Formula, Functional, Remark, Result
cubic AlAs(110) covered by tetragonal InGaAs2(112) [zincblende (110)], r2SCAN+rVV10, -, separation work 1.73 J m-2; distance between the closest film and substrate atoms 2.43 Å; interfacial dipole -0.03 eV
I4/mmm NbGa3(101) on R-3m Bi2Se3(0001), r2SCAN+rVV10 with HSE06 band edges, this method failed a lab check: a barrier's change between two metals on one substrate, p-type SBH 0.71 eV